Computed values

Te–Ba pair (neutral atoms, isolated), lowest electronic state found, spin-unrestricted; scalar-relativistic r²SCAN; expectation value of the total spin-squared operator S² at r = 0.8 Å: 6.01; expectation value of the total spin-squared operator S² at r = 0.9 Å: 3.04; expectation value of the total spin-squared operator S² at r = 1 Å: 2.00; expectation value of the total spin-squared operator S² at r = 1.1 Å: 2.01; expectation value of the total spin-squared operator S² at r = 1.2 Å: 2.01; expectation value of the total spin-squared operator S² at r = 1.3 Å: 2.01
bare W(110) surface, Mo(CO)6 adsorbed on a full inhibitor layer of trichloro(propyl)silane (bound by Si(nPr)Cl3 → SiC3H7* + 3 Cl*; 1.3 per nm²), less one molecule per cell,, 1.48 nm² cell, gas at 10 Pa; transition-state theory on rev-vdW-DF2//r²SCAN+rVV10 (remark: not checked against measurements; the adsorbed molecule has taken so much charge that it has all but reacted; with estimated vibrations); log10 θ_mol,eq (fractional, non-reactive) at 250 °C: 0.0
aqueous cleavage of the Ga-O bond of Ga(OH)2(H2O)-OZn(OH)(H2O)2 (a cluster model of an oxide of In, Ga, Zn or Sn, such as IGZO or ITO) by HF with H3O⁺, 3 further explicit waters, etchant at 1 mol/L, its parts already together, a path on which the metal first binds the new group; ωB97M-V/C-PCM//B3LYP-D4 (remark: this method missed its lab check; the metal has fewer neighbors than in many solids, so may react far more easily than its film; the metal may hold too few waters; ωB97M-V's barriers on metals are below measured ones; forms with a further bridge, which can be much lower, were left out); ΔG‡(25 °C, largest rise from reactants or any earlier minimum): 69.9 kJ mol⁻¹; log₁₀(k_TST/s⁻¹) per bond (25 °C, [preassociated etchant] = 1 M): 0.6
reaction AlH(Cp)* → AlH* + (Cp)* on Al/Sc-terminated Al3Sc(111); rev-vdW-DF2; length of the breaking Al-C bond in the transition state: 2.35 Å; imaginary frequency of the transition state (magnitude, rigid slab): 61 cm^-1; net charge on the adsorbate at the saddle point (Bader partitioning): -0.44 e; ZPVE correction to the forward barrier height: -0.06 eV
free-standing (010) nanosheet of β-Ga2O3 (C2/m) containing 10 layers of cations, indexed on a 12.2 × 3.0 × 5.8 Å cell, with 2 H2O taken up on each face per 69 Å² cell; r²SCAN+rVV10 (remark: not checked against measurements); effective co-ordination number of cation layer 1, counting inwards from each face and averaging the two: 4.1; effective co-ordination number of cation layer 2, counting inwards from each face and averaging the two: 4.4; effective co-ordination number of cation layer 3, counting inwards from each face and averaging the two: 4.9; effective co-ordination number of cation layer 4, counting inwards from each face and averaging the two: 4.9; effective co-ordination number of cation layer 5, counting inwards from each face and averaging the two: 4.9
Al on Ta's site in amorphous Ta50Si20N30, mean over sites; r2SCAN (remark: a learned potential made the glass); QTAIM charge of Al: 1.77 e; volume assigned to aluminum by Bader partitioning of the charge density: 7.4 Å3; Al magnetic moment: 0.0 μB; nearest-neighbor distance of Al: 1.96 Å
atomic H adsorbed on bare Pd(111), coverage 0.95 per nm²; RPBE (remark: the same calculation in r2SCAN+rVV10 missed its lab check); E_ads (negative for stable adsorption): -2.73 eV; adsorption energy referenced to half a gas-phase H2 molecule: -0.44 eV
polar orthorhombic (Pca21) ZrO2 with Yb on 6.25% of the cation sites and compensating vacancies on 1.56% of the O sites, stress-free, one quasi-random Zr30Yb2O63 cell, uniform polarization reversal through the tetragonal structure; r²SCAN+rVV10 (remark: not checked against measurements); polarization reversal barrier: 29.7 meV per formula unit; reaction energy of polarization switching, E_final − E_initial, without dopant rearrangement: 9.9 meV per formula unit; half the switched polarization along c: 48.6 μC/cm2
InGaZnO4 (P2/m), Ga monovacancy (VGa), Ga and Zn ordered in rows, charge -2, spin 1/2, about Cs symmetry, nucleus: In with 6 O at 2.10 to 2.25 Å, 3.49 Å from the atom with the most spin; r²SCAN on HSE06 geometries (remark: this charge is never the stable one; a lower, rearranged state exists; the state is in doubt); CQ(¹¹⁵In): 184 MHz; N↑ − N↓ in the atom's Voronoi cell: -0.001 electrons
Ag in place of one Rh atom 2.3 Å below the Al/Rh-terminated RhAl(110) surface; BEEF-vdW on rescaled rev-vdW-DF2 geometries (remark: the same calculation in rev-vdW-DF2 missed its lab check on pure metals); substitution energy E_sub (Ag on the Rh site, elemental solid reference states): 2.16 eV; ΔE_seg (this site minus the equivalent site at 4.3 Å depth): -0.48 eV
gas-phase ion-pair formation e⁻ + CuCl(CNMe) → CuCl⁻ + CNMe⁺ + e⁻, CNMe: methyl isocyanide; r²SCAN-D4//ωB97X-D3(BJ) (remark: not checked against measurements); thermodynamic threshold energy at 0 K: 12.17 eV
F-adsorbed Si(100) (θ = 16.9 F/nm², clean starting surface: p(2×2), buckled dimers), 1.18 nm² cell; r²SCAN+rVV10 (remark: a rebuilt layer, which a real surface needn't reach; this method missed its lab check on level shifts); vacuum level shift relative to the unmodified surface, referenced to the electrostatic potential deep in the slab: 1.23 eV
Ge vacancy (V_Ge) near the interface of a coherent Si0.5Ge0.5 film on Si(001), 7.8 Å into the Si0.5Ge0.5 from interface 1, at a site bonded to 2 Ge + 2 Si; HSE06 (remark: one site in one model; this method missed its lab check); isotropic 73Ge hyperfine splitting constant of the atom bearing the most spin density, in the -1 charge state: -193.1 MHz
free-standing (-101) slab of monoclinic (P21/c) Hf0.5Zr0.5O2 with 8 cation layers, Hf and Zr in alternate planes, with 3 HF taken up on each face per 35 Å² cell; r²SCAN+rVV10 (remark: not checked against measurements); effective co-ordination number of cation layer 1, counting inwards from each face and averaging the two: 6.6; effective co-ordination number of cation layer 2, counting inwards from each face and averaging the two: 6.7; effective co-ordination number of cation layer 3, counting inwards from each face and averaging the two: 6.7; effective co-ordination number of cation layer 4, counting inwards from each face and averaging the two: 6.75
dissociation of adsorbed CHOH into adsorbed CH and OH on the Si-terminated CoSi2(111) surface; harmonic transition-state theory on rev-vdW-DF2 (remark: this method missed its lab check on barriers); decadic logarithm of the forward rate coefficient in s⁻¹ at 200 °C: 7.9; decadic logarithm of the forward rate coefficient in s⁻¹ at 300 °C: 8.7; decadic logarithm of the forward rate coefficient in s⁻¹ at 400 °C: 9.3; log10 of the reverse rate constant in s⁻¹ at 300 °C, per site at unit coverages: 4.7
amorphous phase of In-Ga-Zn-O with 1:2:1 cation stoichiometry, O atom (neighbours Ga at 1.85 Å (which has 5 O), Zn at 1.91 Å (4 O), In at 2.13 Å (7 O)), defect-free, quenched sample 2; r²SCAN ΔSCF (remark: not checked against measurements; a learned potential made the glass); EB(O 1s) − ⟨EB(O 1s, defect-free film)⟩: -0.67 eV